DFT results

[DFT-r2SCAN] A15 AlNb3: permittivity at 633 nm (ε1) = -3.0, permittivity at 633 nm (ε2) = 29
[DFT-r2SCAN] Ba8In4NSr (I4/m, #87) (remark: metallic, and in good metals electrons carry most of the heat): bulk over shear modulus = 1.85, longitudinal sound speed = 2.61 km/s, transverse sound speed = 1.46 km/s, mean sound speed = 1.63 km/s, Debye temperature = 140 K, minimum lattice thermal conductivity = 0.26 W/(m K)